Simulation summary

formula & space group & case & method & remark & result \\
\hline
aqueous CH3C(O)OOH oxidation of Si-C in Si(OSiH$_{3}$)$_{2}$(OH)-CH$_{3}$, a cluster model for low-k organosilicate glass & - & 3 additional explicit water molecules, 1 M etchant, stepwise oxidation & r2SCAN-D4/SMD//B3LYP-D4 & this method missed its lab check & ΔG(separated reactants → reactant complex) at 25 °C 17.1 kJ/mol; free energy of activation from the separated reactants to the first transition state at 25 °C (Si–O bond formation with 3 hydrogen transfers) 88.1 kJ/mol; G$_{rel}$ of the intermediate (adduct, 25 °C, separated reactants as reference) 70.6 kJ/mol; Gibbs energy of the second transition state relative to the separated reactants (C-O forms, Si-C breaks, O-O breaks and 3 H transfers, 25 °C) 97.1 kJ/mol; relative Gibbs energy of the post-reaction complex (25 °C, separated reactants as zero) -309.6 kJ/mol \\
zircon (ZrSiO$_{4}$) & - & complex formed by La at the Zr position and F at the O position, charge -1, spin 1/2, about Cs symmetry, nucleus: Si with 4 O at 1.61 to 1.63 Å, 3.66 Å from the atom with the most spin, mean of 2 alike & DFT-HSE06 & this charge is never the stable one; the isotropic part lacks core polarization & ²⁹Si A-tensor principal component of least magnitude -0.29 MHz; intermediate-magnitude principal value of the ²⁹Si hyperfine tensor 0.45 MHz; largest-magnitude principal value of the ²⁹Si hyperfine tensor -1.70 MHz \\
diamond cubic Si & Fd-3m & S on Si's site next to Zn on Si's site, in its lowest form at each charge & DFT-HSE06 & - & ΔV$_{rel}$ (q = +1, E$_{F}$ = E$_{V}$) 2.1 Å³; ΔV$_{rel}$ (q = +1, E$_{F}$ = E$_{C}$) -0.8 Å³; minimum dE_f/dε over defect orientations for biaxial tensile strain in the (001) plane, q = +1, E$_{F}$ at the VBM -50 meV/%; (dE_f/dε_∥)_max over orientations, (001) biaxial strain, tension positive, q = +1, E$_{F}$ = E$_{VBM}$ 1 meV/%; minimum ∂E$_{form}$/∂ε over orientations, uniaxial tension along [110] with lateral relaxation, charge state +1, Fermi level at E$_{v}$ -36 meV/%; formation energy change per unit tensile strain under [110] uniaxial stress, highest value over orientations, q = +1, E$_{F}$ at the valence band maximum 27 meV/% \\
reaction Ni(CH2CHCH2)2(g) + 3 Al(CH3)3(g) → NiAl(s) + 2 Al(CH2CHCH2)(CH3)2(g) + 5/4 C2H4(g) + 5/2 CH4(g) & - & - & ωB97M(2) with measured sublimation enthalpies and rev-vdW-DF2's formation energy of the solid & the same calculation in ωB97M-V missed its lab check & enthalpy change of the reaction at 298 K -1.08 eV \\
Sn(NMe2)4 adsorbed on GaN(0001), with OH on three in four of the top Ga atoms and H2O on the rest & - & coverage 0.95 per nm², intact & RPBE-D3//r2SCAN+rVV10 & not checked against measurements; the slab has an unscreened polarization field; the surface is metastable, as it has a lower form & adsorbate binding energy E$_{b}$ (more negative = stronger binding) -0.89 eV \\
clean wurtzite ZnO(10$\bar{1}$0) & - & surface Zn atom (bonded to 3 O, and to N of the adsorbate; 0.1 Å below the adsorbate-free surface's top heavy atom; one of 2 alike) beside the adsorbed product of the step Sn(NMe2)4 → Sn(NMe2)3* + NMe2*, adsorbed at an areal density of 0.75/nm² & r2SCAN on r2SCAN+rVV10 geometries & the product may have lower forms & ground-state partial charge on Zn from Bader analysis 1.25 e; q$_{Bader}$(Zn) with the core hole (hole charge included) 1.81 e \\
InGaZnO$_{4}$ (amorphous, low density, 5.53 g/cm³) & - & O atom (of a hydroxyl; neighbours In at 2.15 Å (which has 6 O), In at 2.19 Å (6 O), In at 2.48 Å (6 O); H at 0.964 Å; 0.96 Å from the defect) at interstitial H (charge +1; as a hydroxyl; nearest metals In at 2.6 Å, Zn at 2.7 Å, In at 2.8 Å, Ga at 3.0 Å and In at 3.1 Å), 1 eV broadening, energies calibrated against the measured ZnO peak & LAK with a full core hole on r2SCAN geometries & such values missed their lab check; a learned potential made the glass & E$_{onset}$ (O K-edge, σ = 0.25 Mb) 532.60 eV; centre of gravity of the oxygen K-edge X-ray absorption spectrum over 528–548 eV 539.35 eV; O K-edge XAS peak position (1st of 2 peaks) 535.0 eV; hν at the 2nd of 2 O K-edge absorption maxima 541.5 eV \\
monoclinic ZrO$_{2}$ & P2$_{1}$/c, No. 14 & complex formed by a missing O atom and Ga at the Zr position, charge 0, spin 1/2, on the O site with 3 Zr at a mean 2.09 Å, about C1 symmetry, nucleus: O with 1 Ga at 2.01 Å and 2 Zr at 2.04 to 2.07 Å, 3.67 Å from the atom with the most spin & DFT-HSE06 & this charge is never the stable one & N$_{p}$↑ − N$_{p}$↓ in the atom's PAW sphere 0.016 electrons \\
a single N adatom on W(211) & - & - & DFT-PBEsol & the same calculation in r2SCAN+rVV10 missed its lab check on barriers & ΔE$_{hop}$, easy direction 0.829 eV; surface migration energy by the hopping mechanism, second easiest direction 1.163 eV \\
reaction N$_{2}$O* → NO* + N* on Ru(0001) precovered with 1.3 DMPD per nm² & - & 1.59 nm² cell, dmpd: 2,4-dimethylpentadienyl & harmonic transition-state theory on optB88-vdW//rev-vdW-DF2 & the same calculation in rev-vdW-DF2 missed its lab check on clean surfaces' barriers & log10 k$_{fwd}$ (s⁻¹) at 200 °C 10.8; log10 k$_{fwd}$ (s⁻¹) at 300 °C 11.2; log10 k$_{fwd}$ (s⁻¹) at 400 °C 11.5; lg(k$_{rev}$/s⁻¹) at 300 °C, site-normalised, unit coverages -7.0; base-10 logarithm of the reaction probability per incident gas molecule at 300 °C, if not blocked by the layer 0.0 \\
AlN & - & P at the N position, spin-polarized, total moment 0 μB at charge state +2 and 1 μB at charge state +1, not the lowest-energy structure but a metastable one at charge state +2 & HISS & a lower electronic state was found; one vibration describes it poorly; such values missed their lab check & S (q = +2, from the q = +1 geometry) 25; effective harmonic phonon energy of the q = +2 potential energy curve in the +2/+1 configuration coordinate diagram 49 meV; S (q = +1, from the q = +2 geometry) 59; effective harmonic phonon energy of the q = +1 potential energy curve in the +2/+1 configuration coordinate diagram 57 meV; emission bandwidth at 0 K for electron capture by a center of charge +2 0.56 eV \\
pristine Al(110) after an uptake of 4.4 Cl atoms nm⁻² & - & recoil ejection of AlCl from the surface, kick along the outward normal to the group fragment of 1 Al and 1 Cl as a whole with ligands that it shared with its neighbours, which has 7 Al-Al, 1 Al-Cl and 1 Cl-Al bonds to the surface and whose Al lies 2.12 Å below the highest atom, 0.90 nm² cell at 0 K, one trajectory after a recoil of 3.208 eV & r2SCAN molecular dynamics & - & magnetic moment within the fragment of 1 Al and 1 Cl's atomic spheres (at 186.82 fs) 0.00 μB; magnetic moment within the fragment of 1 Al and 1 Cl's atomic spheres (at 241.36 fs) 0.00 μB \\
a free-standing (101) film of 8 cation layers cut from polar orthorhombic (Pca21) HfO2 & - & polar axis c, with 2 × (F⁻ added on the positive face and O replaced by F on the negative face) per 36 Å² cell & LDA on r2SCAN+rVV10 geometries & not checked against measurements; includes the effect of the field from its faces' net charge; the bare film is only metastable; it may have no barrier to the lower form; only metastable & energy of reaction of HF with the clean slab to give surface charges and H$_{2}$O, per charge pair (negative if downhill) -2.959 eV \\
V_N + 2H defect close to the interface of Si$_{3}$N$_{4}$ on the polar faces of GaN & - & amorphous Si$_{3}$N$_{4}$ on GaN(000$\bar{1}$) (N face), interface no. 2, 1.4 Å from the interface into the Si$_{3}$N$_{4}$ & DFT-r2SCAN & one site in one model; not checked against measurements & defect passivation energy with a reservoir of H$_{2}$ molecules and a mid-gap Fermi level in GaN (negative for an exothermic reaction) -1.51 eV \\
zinc-blende GaP & F-43m & Cd on Ga's site next to a vacancy of P, charge +1, spin 1/2, about Cs symmetry, nucleus: P with 4 Ga at 2.36 Å, 5.79 Å from the atom with the most spin, mean of 2 alike & DFT-HSE06 & this charge is never the stable one; the isotropic part lacks core polarization & smallest-magnitude principal value of the ³¹P hyperfine tensor 12.8 MHz; ³¹P principal hyperfine coupling constant (intermediate in magnitude) 13.3 MHz; largest-magnitude eigenvalue of A(³¹P) 16.7 MHz \\
self-trapped holes (a peroxide at charge +2) in amorphous Ga-Zn oxide (Ga:Zn = 2:1) & - & - & HISS & a learned potential made the glass; not checked against measurements, and a related check on crystals missed & σ[ε(+2/0)] across sites at the VBM 0.18 eV; VBM-referenced (+2/0) transition level standard deviation over sites at the upper edge of the valence band 0.21 eV \\